According to r2SCAN-D4/SMD//B3LYP-D4 with no outer waters, the aqueous conversion of [In(C2H3N3)2(OH)(H2O)3]²⁺ (octahedral, singlet, ligand bound by 2 ring N, protonated at ring N ×2) to [In(C2H2N3)(C2H3N3)(H2O)4]²⁺ (octahedral, singlet, ligand bound by 2 ring N, protonated at ring N) (balanced by liquid water; ligand, in any protonation state: 1,2,4-triazole) (remark: not checked against measurements) has a standard free energy change ΔG° at 25 °C of 6.6 kJ mol⁻¹.

According to PBEsol on HSE06 geometries, a nearest-neighbor Si(Hf)–La(Hf) pair in HfO2 [#29] (charge 0, spin 1/2, about C1 symmetry, nucleus: Hf with 7 O at 2.05 to 2.31 Å, 2.16 Å from the atom with the most spin) (remark: a lower, rearranged state exists; the electron may be partly the host's own) has a spin density integrated over the atom's Voronoi cell of 0.005 electrons.